LAK on r²SCAN geometries run on low-density a-InGaZnO4 (ρ = 4.75 g/cm³), Ga atom (bonded to 4 O; 3.93 Å from the defect) at an O vacancy holding one H (charge +1; as H on metal; the missing O was bonded to 2 In and 1 Zn; nearest metals In at 2.1 Å, Zn at 2.5 Å, In at 2.6 Å, Zn at 2.9 Å and Zn at 3.7 Å) (remark: such values missed their lab check; a learned potential made the glass) finished: quadrupole interaction constant C_Q of the ⁷¹Ga nucleus = 17.7 MHz